DFT results

When Ag5Au5Al2 (C2/m) is calculated with r²SCAN, the Ag 4d PDOS per atom integrated over occupied states is 9.8, the centroid of the occupied Ag 4d PDOS (E_F = 0) is -4.82 eV, the Au 5d PDOS per atom integrated over occupied states is 9.7, the centroid of the occupied Au 5d PDOS (E_F = 0) is -4.92 eV, the Al 3p PDOS per atom integrated over occupied states is 2.5 and the centroid of the occupied Al 3p PDOS (E_F = 0) is -4.27 eV.

When Ce3Au6Sn5 (Pmmn) is calculated with r²SCAN, the Sn 5s PDOS per atom integrated over occupied states is 1.5, the centroid of the occupied Sn 5s PDOS (E_F = 0) is -7.64 eV, the Sn 5p PDOS per atom integrated over occupied states is 2.9 and the centroid of the occupied Sn 5p PDOS (E_F = 0) is -3.13 eV.

We ran r²SCAN+U on Na₂RaU₂O₇ (I4/mmm, No. 139) and found that its U 6d PDOS per atom integrated over occupied states is 1.7, its DOS-weighted average of E − E_VBM over occupied U 6d states is -3.75 eV, its U 5f PDOS per atom integrated over occupied states is 2.6, its DOS-weighted average of E − E_VBM over occupied U 5f states is -1.51 eV, its O 2p PDOS per atom integrated over occupied states is 4.8 and its DOS-weighted average of E − E_VBM over occupied O 2p states is -2.74 eV.

When Y₂Pd₄ZnGe₃ (P4̄m2, No. 115) is calculated with r²SCAN, the Y 4d PDOS per atom integrated over occupied states is 2.0, the centroid of the occupied Y 4d PDOS (E_F = 0) is -2.37 eV, the Pd 4d PDOS per atom integrated over occupied states is 9.3, the centroid of the occupied Pd 4d PDOS (E_F = 0) is -3.69 eV, the Zn 3d PDOS per atom integrated over occupied states is 10 and the centroid of the occupied Zn 3d PDOS (E_F = 0) is -7.43 eV.

We ran r²SCAN+rVV10 on NaIBr₃ (P1̄, No. 2) and found that its I 5p PDOS per atom integrated over occupied states is 4.7, its DOS-weighted average of E − E_VBM over occupied I 5p states is -2.12 eV, its Br 4p PDOS per atom integrated over occupied states is 5.3 and its DOS-weighted average of E − E_VBM over occupied Br 4p states is -2.05 eV.

We ran r²SCAN on SrYb2(PO4)2·2H2O (C2/m) and found that its P 3p PDOS per atom integrated over occupied states is 1.0, its centroid of the occupied P 3p PDOS (E_F = 0) is -9.36 eV, its O 2p PDOS per atom integrated over occupied states is 4.8 and its centroid of the occupied O 2p PDOS (E_F = 0) is -7.27 eV.

We ran r²SCAN+rVV10 on Cs4La3CeS8 (R-3m) and found that its Ce 4f PDOS per atom integrated over occupied states is 1.2, its DOS-weighted average of E − E_VBM over occupied Ce 4f states is -0.27 eV, its S 3p PDOS per atom integrated over occupied states is 4.9 and its DOS-weighted average of E − E_VBM over occupied S 3p states is -2.88 eV.

We ran r²SCAN+rVV10 on C₁₂H₁₆N₂O₄Se (C2, No. 5) and found that its C 2p PDOS per atom integrated over occupied states is 2.9, its DOS-weighted average of E − E_VBM over occupied C 2p states is -4.11 eV, its H 1s PDOS per atom integrated over occupied states is 0.6, its DOS-weighted average of E − E_VBM over occupied H 1s states is -5.73 eV, its O 2p PDOS per atom integrated over occupied states is 4.9 and its DOS-weighted average of E − E_VBM over occupied O 2p states is -1.86 eV.

We ran r²SCAN on CaYCo (C2/m) and found that its Y 4d PDOS per atom integrated over occupied states is 2.2, its centroid of the occupied Y 4d PDOS (E_F = 0) is -1.38 eV, its Co 3d PDOS per atom integrated over occupied states is 7.9 and its centroid of the occupied Co 3d PDOS (E_F = 0) is -2.16 eV.

We ran r²SCAN on TiMnRuIr (F-43m) and found that its Ti 3d PDOS per atom integrated over occupied states is 2.8, its centroid of the occupied Ti 3d PDOS (E_F = 0) is -2.68 eV, its Mn 3d PDOS per atom integrated over occupied states is 5.5, its centroid of the occupied Mn 3d PDOS (E_F = 0) is -2.89 eV, its Ru 4d PDOS per atom integrated over occupied states is 7.5 and its centroid of the occupied Ru 4d PDOS (E_F = 0) is -2.52 eV.

When MgAsS3 (C2/m) is calculated with r²SCAN+rVV10, the As 4s PDOS per atom integrated over occupied states is 1.4, the DOS-weighted average of E − E_VBM over occupied As 4s states is -12.37 eV, the As 4p PDOS per atom integrated over occupied states is 2.8, the S 3p PDOS per atom integrated over occupied states is 4.7 and the DOS-weighted average of E − E_VBM over occupied S 3p states is -1.93 eV.

We ran r²SCAN on Sr₂Ag₃In₄Ge (P4̄m2, No. 115) and found that its Ag 4d PDOS per atom integrated over occupied states is 9.8, its centroid of the occupied Ag 4d PDOS (E_F = 0) is -5.13 eV, its In 5s PDOS per atom integrated over occupied states is 1.4, its centroid of the occupied In 5s PDOS (E_F = 0) is -5.49 eV, its In 5p PDOS per atom integrated over occupied states is 2.5 and its centroid of the occupied In 5p PDOS (E_F = 0) is -2.48 eV.

We ran r²SCAN on Ra₄LaIr₃O₁₂ (C2/m, No. 12) and found that its La 5d PDOS per atom integrated over occupied states is 1.4, its DOS-weighted average of E − E_VBM over occupied La 5d states is -3.91 eV, its La 4f PDOS per atom integrated over occupied states is 0.3, its DOS-weighted average of E − E_VBM over occupied La 4f states is -2.80 eV, its Ir 5d PDOS per atom integrated over occupied states is 6.6 and its DOS-weighted average of E − E_VBM over occupied Ir 5d states is -4.10 eV.

When TiRhGa₅ (P4/mmm, No. 123) is calculated with r²SCAN, the Ti 3d PDOS per atom integrated over occupied states is 3.0, the centroid of the occupied Ti 3d PDOS (E_F = 0) is -2.15 eV, the Rh 4d PDOS per atom integrated over occupied states is 8.4, the centroid of the occupied Rh 4d PDOS (E_F = 0) is -3.45 eV, the Ga 4s PDOS per atom integrated over occupied states is 1.0 and the centroid of the occupied Ga 4s PDOS (E_F = 0) is -7.22 eV.

When Sr₂Pd₃ZnSn₄ (P4̄m2, No. 115) is calculated with r²SCAN, the Sn 5p PDOS per atom integrated over occupied states is 3.1 and the centroid of the occupied Sn 5p PDOS (E_F = 0) is -2.66 eV.

We ran r²SCAN on CaLaMgTaO₆ (Pc, No. 7) and found that its O 2p PDOS per atom integrated over occupied states is 5.0 and its DOS-weighted average of E − E_VBM over occupied O 2p states is -1.66 eV.